DFT results

Formula	Case	Method	Remark	a_iso(¹¹⁹Sn) [MHz]	Anisotropic ¹¹⁹Sn hyperfine coupling constant b (A∥ = a + 2b) [MHz]
rutile SnO2	Al-on-Sn substitution neighboring an Al-on-Sn substitution (Al_Sn–Al_Sn), charge 0, spin 1, about C1 symmetry, nucleus: Sn with 6 O at 2.06 to 2.10 Å, 3.54 Å from the atom with the most spin	DD-PBE0 on HSE06 geometries	the isotropic part lacks core polarization	14.8	-0.41